Calculated properties

Ge11C in P3m1 / DFT-PBE / density of states within about 0.4 eV of the Fermi level: 0.122 states/eV per atom